Calculated properties

[HSE06] CaPdCuGa₂ in I4̄m2, (100) face, 4.2 Å film: work function Φ = 3.7 eV
[HSE12s] Pt₂Se₃Te in Pm, ultrathin sheet, 2 layers (remark: doubtful: this k-mesh is coarse for a metal): electron affinity = 4.2 eV
[vdW-DF2] Rb₂VF₄ in I4/mmm: largest local magnetic moment (spin contribution) = 2.676 μB
[AM05] LiH₂AsOF₆ in Imma, neutral missing fluorine atom (v_F) (site 1 of 2), 44-atom cell, from the pure elements (remark: doubtful: it includes the strain energy of another functional's geometry): energy of formation = 3.4 eV
[HSE06] Ca₂AlBiO₆ in P2₁/c: calculated band gap = 3.4 eV
[PBEsol] DyCd₂ in P6/mmm, (112̄0) face, 4.9 Å film: surface formation energy = 1.0 J/m^2
[PBEsol] PbTe₂ in I4/mcm, bromine replacing tellurium (Br_Te), 1 in 16: substitution energy = -0.5 eV
[TM] Sc2Rh4Pt2B in I4/mmm, Cl substituting for B, 1 in 4: electronic DOS in a window of about ±0.4 eV centered on the Fermi energy = 0.614 states/eV per atom
[r2SCAN] FeCo₃Ni₃ in P6₃/m, (0001) face, 10.0 Å film: largest local magnetic moment (spin contribution) = 3.149 μB
[HSE06] Rb₂CaBr₄ in C2/m: formation energy from the elements = -2.1 eV atom⁻¹
[r2SCAN+SOC] fluorite-type PtSn₂: electronic DOS in a window of about ±0.4 eV centered on the Fermi energy = 0.326 states/eV per atom
[v2-sregTM] SrRuSb₂ in P4/nmm (remark: doubtful): electronic DOS in a window of about ±0.2 eV centered on the Fermi energy = 0.412 states/eV per atom
[PBEsol] HfTaN₂ in P3̄m1, (101̄0) face, 7.7 Å film: work function Φ = 4.1 eV
[HSE06] Ta₂WCu in P4/mmm, (110) face, 6.9 Å film: electronic DOS in a window of about ±0.2 eV centered on the Fermi energy = 0.606 states/eV per atom
[HSE12s] Sr₂CoCuP₂ in P6̄m2, (112̄0) face, 5.9 Å film: electron affinity = 2.9 eV
[LDA] SrLa2Ag in P4mm, Ba substituting for Sr, 1 in 8 (remark: doubtful: it includes the strain energy of another functional's geometry): substitution energy = 0.1 eV
[HSE06] Na₂BaSiSe₄ in I4̄2m, (100) face, 7.4 Å film: calculated lowest direct band-gap energy E_dir = 3.189 eV
[PET-OMat-S (machine-learned potential)] Pt₇SnSb₂ in I4/mmm: formation energy from the elements = -0.3 eV atom⁻¹
[SCAN+rVV10] Sc5Se4S in I4/m, neutral Sc-on-Se antisite, 30-atom cell, from the pure elements (remark: doubtful: it includes the strain energy of another functional's geometry): energy of formation = 6.2 eV
[optB88-vdW] Ag2TeI4 in I4/m, (101) surface, 11.0 Å film: electron affinity = 4.1 eV
[PBEsol] BaAg₃Sb₂ in C2/m, (110) face, 4.4 Å film: work function Φ = 3.3 eV
[v2-sregTM] Ti3Nb3GeSi2, (10-10) film, about 12 Å thick (on the ordered crystal's own axes): calculated band gap = 0.0 eV
[MACE-MPA-0 (machine-learned potential)] PdAgO₂ in C2/m: formation energy from the elements = -0.4 eV atom⁻¹
[r2SCAN] LaCu₂Zn₂ in I4/mmm: cell length a = 4.111 angstrom, c = 10.71 angstrom